crystal; space group; theory; energy at which direct absorption first reaches 1 per micrometre [eV]; calculated onset energy in excess of the band gap Eg [eV]; energy at which direct absorption first reaches 10 per micrometre [eV]; α_direct at λ = 589 nm [per μm]; ideal PCE at 0.5 μm absorber thickness (direct transitions only) [%]
orthorhombic RbBBr4; Pmn21, orthorhombic; r²SCAN+rVV10 shifted to the HSE06 gap; 6.24; 0.31; 6.64; 0.00; 0.0